DFT results

1. AgCuHgGeS4 [I-4], interstitial H atom: hybrid DFT (HSE06) ε(0/+) − Ev 1.04 eV, Ec − ε(0/+) 0.00 eV